First-principles data

Calculations on a technetium dopant on a gallium site in 3C-GaP (charge -1, spin 1/2, about C3v symmetry, nucleus: P with 4 Ga at 2.35 to 2.36 Å, 5.88 Å from the atom with the most spin, mean of 3 alike) with r2SCAN on HSE06 geometries (remark: the isotropic part lacks core polarization) yield an isotropic ³¹P hyperfine coupling constant of 55.7 MHz and a ³¹P dipolar HFC A$_{dip}$ (A∥ = A$_{iso}$ + 2A_dip) of 2.16 MHz.